First-principles data

When Sc6Se5S [C2/m] is calculated with DFT-r2SCAN, the E_f is -1.88 eV atom⁻¹.
When lanthanum scandium gallium oxide (La₁₁ScGa₂₀O₄₈) [F222] is calculated with DFT-HSE06, the calculated E_g (direct) is 4.83 eV, the calculated electronic band gap E_g with SOC included is 4.82 eV, the D_calc is 6.20 g/cm³ and the decomposition energy (negative if stable) is 14 meV/atom.
We ran r²SCAN+rVV10 on sodium tin selenide (Na₂Sn₂Se₃) [I2₁3] and found that its mean atomic volume is 26.4 Å3/atom.
When InSb2Se3 [C2/m] is calculated with r²SCAN+rVV10, the D_calc is 5.70 g/cm³, the decomposition energy (negative if stable) is 178 meV/atom, the crystal binding energy relative to isolated atoms is 2.96 eV atom⁻¹ and the D(E_F) is 0.07 per eV per atom.
We ran DFT-r2SCAN on silicon dissolved at low concentration in rock-salt NbC and found that its solution energy of Si on the C site is 3.32 eV, its enthalpy of solution of Si substituting for C at the solubility limit is 3.92 eV and its relaxation volume of Si on the C site is 11.0 Å³.
When Li₃Mg₂SbO₆ [C2/m] is calculated with r²SCAN+rVV10, the E_f is -2.40 eV atom⁻¹.
We ran DFT (LDA) on La2Th2C3 [R-3m] (compare: elements) and found that its V_0 (LDA) is 21.80 Å3/atom and its E_form calculated within the LDA is -0.186 eV atom⁻¹.
We ran DD-RSH-CAM with spin-orbit coupling on ordered Mg₀.₇₅Cd₀.₂₅S [P-43m] and found that its calculated E_g is 4.72 eV.
When iron silicide (Fe₂Si) [P-3m1] is calculated with DFT-r2SCAN, the modulus of rigidity is 149 GPa and the Young modulus is 371 GPa.
We ran the study of doping limits (r²SCAN, against HSE06's band edges) on CdZn4O5 [Cmc21] and found that its p-type dopability limit above the valence band edge is 0.19 eV and its upper limit of the Fermi level under n-type doping, measured down from the CBM is -1.502 eV.
When neptunium niobium oxide (NpNbO₄) [C2/c] is calculated with DFT-HSE06, the calculated E_g is 1.74 eV.
When Ca4LaO(BO3)3 [Cm] is calculated with DFT-r2SCAN, the bulk modulus K is 103 GPa.
We ran r²SCAN+rVV10 on CuGeAsSe [Pca2₁] and found that its D_calc is 5.61 g/cm³, its decomposition energy (negative if stable) is 7 meV/atom and its crystal binding energy relative to isolated atoms is 3.66 eV atom⁻¹.
When cobalt manganese selenide (Co₂MnSe₄) [C2/m] is calculated with r²SCAN+rVV10, the E_f is -0.48 eV atom⁻¹.
When the (10-10) surface of Co2Ta9S6 [P-62m] is calculated with the study of adsorption in BEEF-vdW (on RPBE's structures), the Bayesian error estimate σ for the adsorption energy of hydrogen (BEEF-vdW) is 0.11 eV.
We ran DFT-r2SCAN on L12 Ni₃Ge and found that its D_calc is 9.37 g/cm³, its decomposition energy (negative if stable) is -37 meV/atom, its crystal binding energy relative to isolated atoms is 4.70 eV atom⁻¹ and its D(E_F) is 0.53 per eV per atom.
We ran DFT-r2SCAN on the (112) ordered W₀.₄Mo₀.₆ surface [I4/mmm] and found that its E_vac − E_F is 4.19 eV.
We ran DFT-r2SCAN on indium tin oxide (In₄SnO₈) [C2/m] and found that its modulus of rigidity is 40 GPa and its Young modulus is 103 GPa.
When a neutral tantalum vacancy defect (VTa) in tantalum germanide (Ta₅Ge₃) [I4/mcm] is calculated with DFT-r2SCAN, the total magnetic moment change ΔM upon vacancy formation is 0.00 Bohr magnetons.
We ran DFT-r2SCAN on MgAl2S4 [Pnma] and found that its E_f is -1.40 eV atom⁻¹.
We ran DFT-r2SCAN on manganese platinum germanide (Mn₂Pt₅Ge) [Pbam] and found that its largest atomic magnetic moment is 4.15 Bohr magnetons, its magnetic polarization J is 0.00 T, its absolute value of the spin polarization at E_F is 0.00 % and its energy by which FM order is favored over the best competing order is -43 meV per magnetic atom.
When a silver substitutional on magnesium (AgMg) in ordered Mg₀.₅Zn₀.₅O [P3m1] is calculated with r²SCAN, against HSE06's band edges, the donor level below the CBM is 2.74 eV, the acceptor energy level E_A measured from the top of the valence band is 1.64 eV and the depth of the defect's deepest level from the nearer band edge is 1.64 eV.
We ran DFT-r2SCAN on Hf4N [P-43m] (no spin) and found that its D_calc is 11.71 g/cm³, its crystal binding energy relative to isolated atoms is 6.48 eV atom⁻¹ and its D(E_F) is 1.854 per eV per atom.
When Rh2SnGe [P21/c] is calculated with DFT-r2SCAN, the E_f is -0.55 eV atom⁻¹.